With r²SCAN, we obtain for VFe₃Si₂ [P3̄m1, No. 164] a CIELAB chroma of 3, a lightness in CIE L*a*b* colour space of 79, a CIELAB a* of 1, a colour coordinate b* of -3, an α_sol (flat surface) of 46 % and a luminous transmittance in daylight (10 nm film) of 13 %.

Calculations on Mn₆Ni₁₆Si₇ [Fm3̄m, No. 225] with r²SCAN yield a CIELAB chroma of 3, a lightness in CIE L*a*b* colour space of 79, a CIELAB a* of 0.00, a colour coordinate b* of 3, a lowest principal plasma energy of 1.68 eV and a ratio of the second-largest to the largest principal plasma energy of 1.

With r2SCAN+rVV10, we obtain for NdCo₂Ge₂ [I4/mmm, No. 139] a CIELAB chroma of 4, a lightness in CIE L*a*b* colour space of 72, a CIELAB a* of -1, a colour coordinate b* of 4, a lowest principal plasma energy of 2.53 eV and a ratio of the second-largest to the largest principal plasma energy of 0.88.